Simulation summary

At the G0W0@ωB97X-D3(BJ)//ωB97X-D3(BJ) level, gaseous ScBr3 (name: scandium tribromide) (remark: not checked against measurements) shows a binding energy of occupied level 1 (counted from the highest, with levels of like energy grouped) of 10.8 eV, a binding energy of occupied level 2 (counted from the highest, with levels of like energy grouped) of 11.3 eV, a binding energy of occupied level 3 (counted from the highest, with levels of like energy grouped) of 11.4 eV, a binding energy of occupied level 4 (counted from the highest, with levels of like energy grouped) of 11.9 eV, a binding energy of occupied level 5 (counted from the highest, with levels of like energy grouped) of 12.7 eV and a binding energy of occupied level 6 (counted from the highest, with levels of like energy grouped) of 23.6 eV.